Computed values

Task: estimate the r2SCAN+D4 result for Nb₃WSe₈ in Cm.
Answer: average volume per atom 22.1 Å³/atom